DFT results

Crystal & Space group & System & Method & Remark & Result \\
\hline
Hg2SiS4 & I-4 & neutral S-on-Hg antisite (site 2 of 2), 35-atom cell, from the pure elements & N12 & doubtful: it includes the strain energy of another functional's geometry & formation energy 1.8 eV \\
CdHg2Zn2Se5 & Imm2 & (010) surface, 6.3 Å film & DFT (PBEsol) & - & surface energy 0.3 J/m2 \\
ordered CaMg$_{1.5}$Zn$_{0.5}$ & R$\bar{3}$m, No. 166 & neutral zinc-on-magnesium antisite defect, 24-atom cell, chemical potentials of the pure elements & DFT (PBEsol) & - & formation energy -0.1 eV \\
RhPdZnAl & P4mm & Ag substituting for Rh, 1 in 8 & r2SCAN meta-GGA & doubtful: the cell may not be fully relaxed & lattice constant a 3.033 Å; lattice constant c 5.981 Å \\
SiTe & C2 & sheet, 1 layer & DFT-LDA & - & ionization potential 4.2 eV \\
Hf1 S1 Zr1 & Imm2, No. 44 & - & r2SCAN meta-GGA & - & formation energy -1.2 eV/atom \\
BaAl2Ge2 & I4/mmm & (100) surface, 6.4 Å film & r2SCAN meta-GGA & doubtful & density of states within about 0.2 eV of the Fermi level 0.419 states/eV per atom \\
Nb1 S5 Ta1 & C2, No. 5 & - & PET-OMAD-S (machine-learned potential) & - & volume 20 Å³/atom \\
LaRhGa6 & P4/mmm & - & r2SCAN+SOC & - & density of states within about 0.4 eV of the Fermi level 0.310 states/eV per atom \\
Ag1 Al2 Cu1 S4 & I$\bar{4}$2m, No. 121 & (100) face, slab thickness = 10.6 Å & DFT (PBEsol) & - & electron affinity 5.2 eV \\
LaTiO3 & R-3c & F substituting for O, 1 in 18 & MS1 & doubtful: it includes the strain energy of another functional's geometry & substitution energy 1.5 eV \\
Ag1 Rh2 Sc3 & P4/mmm, No. 123 & neutral rhodium vacancy, 24-atom host supercell & HSE06 hybrid DFT & - & density of states within about 0.4 eV of the Fermi level 0.521 states/eV per atom \\
Pd2 Zn5 & - & (100)-oriented slab, roughly 13 Å in thickness, outermost Zn sites occupied by Mg & HSE06 hybrid DFT & - & computed band gap 0.0 eV \\
NdP5 & P21/m & (001) surface, 5.2 Å film & r2SCAN meta-GGA & doubtful: it includes the strain energy of another functional's geometry & surface energy 0.9 J/m2 \\
GdVO4 & I41/amd & - & N12 & - & largest spin moment on one atom 6.752 μB \\
Ag3 K1 Na2 P2 & R$\bar{3}$m, No. 166 & neutral sodium-on-potassium antisite defect, 32-atom host supercell & r2SCAN meta-GGA & - & mean outward shift of the defect site's first shell of neighbours -0.021 Å; largest shift of a host atom 0.044 Å \\
Li2CaGe & Fm-3m & - & DFT (PBEsol) & - & density of states within about 0.2 eV of the Fermi level 0.071 states/eV per atom \\
α-gallium oxide & R$\bar{3}$c, No. 167 & substitutional rhenium on the gallium site, substituted fraction x = 1/16 & HSE06 hybrid DFT & doubtful: differences from other cells or methods may come from unequal k-meshes, smearings or other settings & largest spin moment on one atom 1.810 μB \\
Pt3 Se8 Ta1 & P$\bar{3}$m1, No. 164 & neutral platinum vacancy (site 1 of 2), 36-atom cell, chemical potentials of the pure elements & r2SCAN+rVV10 & - & formation energy 3.8 eV \\
Al1 Mg2 Pt4 Si3 & P$\bar{4}$m2, No. 115 & neutral silicon-on-magnesium antisite defect, 40-atom host supercell & DFT (PBEsol) & - & density of states within about 0.4 eV of the Fermi level 0.397 states/eV per atom \\
TiS3 & Cmcm & sheet, 3 layers & HSE06+D3 & - & ionization potential 5.7 eV \\
Co1 Pt1 Ti1 W1 & Pmmm, No. 47 & substitutional scandium on the titanium site, substituted fraction x = 1/8 & HSEsol & - & density of states within about 0.4 eV of the Fermi level 0.622 states/eV per atom \\
SrLa2S2F4 & I4/mmm & Ba substituting for La, 1 in 10 & r2SCAN+rVV10 & - & substitution energy 2.8 eV \\
In2Ga2PSb3 & Amm2 & Si substituting for Ga (next to 4 Sb), 1 in 8 & PET-OMat-S (machine-learned potential) & - & substitution energy 0.7 eV \\
C1 N1 Sc4 & C2/m, No. 12 & (010) face, slab thickness = 6.5 Å & r2SCAN meta-GGA & - & density of states within about 0.2 eV of the Fermi level 0.914 states/eV per atom \\
Hf2AlN & R-3m & (11-20) surface, 9.5 Å film & r2SCAN meta-GGA & - & density of states within about 0.2 eV of the Fermi level 0.387 states/eV per atom \\
Mg2ZnNiO4 & Cmmm & - & SCAN & not the ground state & computed band gap 1.8 eV \\
ordered Cd$_{0.5}$Zn$_{0.5}$S & Pna2$_{1}$, No. 33 & (010) face, slab thickness = 11.9 Å & HSE06 hybrid DFT & - & electron affinity 3.7 eV \\
Ge1 N2 Sr6 & C2/m, No. 12 & - & optB88-vdW & doubtful: it includes the strain energy of another functional's geometry & formation energy -0.6 eV/atom \\
C3 Nb3 Ta1 & Cmcm, No. 63 & - & r2SCAN+SOC & - & density of states within about 0.4 eV of the Fermi level 0.432 states/eV per atom \\
Al1 Co1 Ti1 & I4mm, No. 107 & (100) face, slab thickness = 7.0 Å & r2SCAN meta-GGA & - & mean distance to the nearest neighbour 2.379 Å; distance between the film's outermost nuclei 5.997 Å; shortest distance between two atoms 2.233 Å \\
AlTe & C2/m & sheet, 1 layer & HSE06@PBE & - & electron affinity 2.8 eV \\